| Compound | Symmetry | Method | Result |
|---|---|---|---|
| Sr3Ga4Al2 | P-6m2 | r2SCAN meta-GGA | electronic DOS at the Fermi energy 0.42 per eV per atom |
| Sc2MgTiC | P4/mmm | r2SCAN meta-GGA | average net Bader charge per Sc atom 1.35 e; average net Bader charge per Mg atom -0.05 e; average net Bader charge per Ti atom -0.16 e; average net Bader charge per C atom -2.49 e |
| Ba5PtAs2O | Cmc21 | r2SCAN+rVV10 shifted to the HSE06 gap | computed excess of the optical onset over the energy gap 0.02 eV; energy at which direct absorption first reaches 10 per micrometre 1.77 eV; optical absorption coefficient for vertical transitions at a wavelength of 589 nm 25 per μm; ideal solar cell efficiency η (thickness L = 0.5 μm, direct absorption) 32.2 % |
| Li7B18Cl | Amm2 | r2SCAN meta-GGA | average Bader volume of Li 3.4 Å^3; average Bader volume of B 10.5 Å^3; average Bader volume of Cl 32.7 Å^3 |